formula  method  work of separation [J/m²]  shortest distance across [Å]  interface dipole [eV]
orthorhombic perovskite NaMgF3(010) deposited on orthorhombic Bi2TeO5(100)  r²SCAN+rVV10  0.80  2.12  0.43